PET-OMat-S (machine-learned potential) run on Ag4InGa3Sb4 (Pm) finished: atomic volume = 22.6 A^3/atom
HSE run on Y3GeTeSe (C2) finished: D(E) averaged from about 0.4 eV below to about 0.4 eV above EF = 0.274 states/eV per atom, enthalpy of mixing ΔH_mix from the Immm end members Y3GeTe2 and Y3GeSe2 = 18.71 meV per atom
TM run on LuInB2O6 (R-3) finished: conduction-band effective mass = 0.52 m₀
GGA-PBEsol run on YScGaN3 (P3m1) finished: computed electronic band gap = 0.72 eV
r2SCAN0 run on InGaAlVAs4 (Pm) finished: atomic volume = 24.2 A^3/atom
r²SCAN run on CuAsSe (Pnma) finished: lowest optical-branch frequency at the BZ center (negative for an imaginary mode) = 37.74 1/cm, isotropic average of the lattice thermal conductivity tensor at 300 K = 7.032 W/m-K, κl,avg (300 K, no isotope scattering) = 7.101 W/m-K
GGA-PBEsol run on K2ZrBr5I (I4mm) finished: atomic volume = 34.4 A^3/atom
HSE run on BeCu2GeSe4 (I-42m) finished: heat of formation = -0.48 eV/atom
r²SCAN run on Al2PSb (R3m), +2.4% biaxial strain in the (0001) plane finished: out-of-plane strain normal to (0001) = -1.121 %
GGA-PBEsol run on NbRu5Al4 (P4/mmm) finished: lowest optical-branch frequency at the BZ center (negative for an imaginary mode) = 75.59 1/cm
TM run on RbK2NaI4 (P2/m) finished: computed minimum vertical band gap = 3.884 eV
DFT-LDA run on WSi (P4/nmm), under uniaxial strain of +1% in the [100] direction (remark: without LO-TO splitting) finished: maximum zone-center phonon frequency (no LO-TO splitting) = 387 1/cm